Simulation summary

C54 TiSi₂ [Fddd, orthorhombic], -1.2% axial strain in the [100] direction | DFT (LDA) | mean density of states in a window of roughly ±0.2 eV centred on EF: 0.361 states/eV per atom | elastic strain energy: 2.282 meV atom⁻¹ | σ (uniaxial, tension positive): -4.066 GPa
wurtzite Si₀.₅Ge₀.₅ | PET-OMat-S (machine-learned potential) | atomic volume: 21.9 Å³/atom
ScInN2 [P4/mmm] | DFT-PBEsol | single-crystal elastic constant C33: 305.3 GPa | single-crystal elastic constant C44: 129.5 GPa
CuBr [Fm-3m] | DFT (r2SCAN) | theoretical min. direct gap: 1.769 eV [experimental value: CuBr (zinc blende, F-43m): band gap 3.05 eV (298 K)]